First-principles data

compound  symmetry  method  formation energy [eV atom⁻¹]  measured
K2Mn(SO4)2·2H2O  P-1  PBE0  -1.61  K2Mn(SO4)2(H2O)2 (phase not stated): formation enthalpy = -743.7 kcal/mol, or -1.697 eV/atom (298 K)
Li$_2$MoO$_3$(TeO$_3$)  #14  optB88-vdW  -2.01  -
RuIn$_3$  #136  DFT-r2SCAN  -0.24  -
CsBa2SnS4Cl  P21/c  BEEF-vdW  -1.68  -